At the PBEsol level, Ni4GaGe3 in Im-3m (remark: without LO-TO splitting) shows a highest optical phonon frequency at Γ of 222 cm⁻¹.